Calculated properties

Ca3Pt4Si2(010) surface (C2/m), slab thickness = 8.5 Å | rMS-RPBEl | density of states within about 0.2 eV of the Fermi level 0.490 states/eV per atom
YZrZn4 (F-43m), neutral missing Zn atom (v_Zn), 24-atom cell, chemical potentials of the pure elements | r2SCAN | formation energy 1.71 eV
VF3 (Pm-3m), neutral F interstitial (F_i), supercell of 32 atoms | r2SCAN | spin polarisation near the Fermi level 96.38 % | net spin moment of the cell 15 μB | largest spin moment on one atom 1.592 μB
Sc7AlN8 (P2/m), neutral missing N atom (v_N) (site 1 of 4), 32-atom cell, chemical potentials of the pure elements | PBEsol | formation energy 3.68 eV
RbNaO(100) surface (P4/nmm), slab thickness = 4.0 Å | BLYP+D3(BJ) (remark: doubtful) | computed smallest direct gap 1.524 eV
KYIn2Cl6 (R3), Ti substituting for Y, 1 in 4 | DD-r2SCANH | computed gap between filled and empty levels 4.396 eV | net spin moment of the cell 1 μB | largest spin moment on one atom 0.903 μB
AgZn2AlSe4(100) surface (I-42m), slab thickness = 14.4 Å | TM | electron affinity 4.69 eV
Cs2FeF6(11-20) surface (P-3m1), slab thickness = 9.1 Å | HSE06 | computed band gap 1.91 eV